Simulation summary

DFT-PBEsol gives CaCoRuSi₂ (#119) a calculated band gap of 0.00 eV. HISS gives CoLi₃O₄ (#65) (remark: not the ground state; doubtful) a hole effective mass (harmonic mean over directions) of 1.990 mₑ.